formula, symmetry, case, functional, result
trigonal ordered Si0.5Ge0.5, "P3m1, #156", at 4 GPa, GFN1-xTB (tight binding), lowest zone-center optical phonon frequency (negative if imaginary) 43.95 cm-1
iron(II) sulfide, -, "two-dimensional (2D) nanosheet, +1.5% uniaxial strain in its plane, at right angles to a shortest lattice vector", LDA, "electronic DOS in a window of about ±0.2 eV centered on the Fermi energy 0.480 states/eV per atom; ΔE vs. the undeformed cell 0.704 meV/atom; σ2D (uniaxial, tensile positive) 0.639 N/m"
trigonal Sc2AlN3, "P-3m1, #164", -, PBEsol, density 4.310 g/cm³; average nearest-neighbor distance 2.153 Å; length of lattice vector a 3.075 Å; c-axis length 7.475 Å; mean Al-site bond distance (CN = 6) 2.103 Å
PbTe, -, sheet, LDA, average in-plane Young's modulus Y2D 51.20 N/m